Calculated properties

| crystal | space group | case | theory | result |
|---|---|---|---|---|
| B$_{2}$SeS$_{2}$ | P2$_{1}$/m, monoclinic | - | DFT (r2SCAN) | formation energy from the elements -0.4 eV/atom |
| La$_{4}$Fe$_{3}$O$_{12}$ | P-1, triclinic | - | r²SCAN+U | mass density 6.42 g/cc; energy relative to competing phases 52 meV atom⁻¹ |
| Ba$_{3}$Lu$_{2}$O$_{6}$ | Pmmn, orthorhombic | - | DFT (r2SCAN) | computed electronic band gap 2.6 eV |
| delta-Ni2Al3 | P-3m1 | (0001) surface, no spin | DFT (r2SCAN) | surface formation energy 1.9 J m-2 |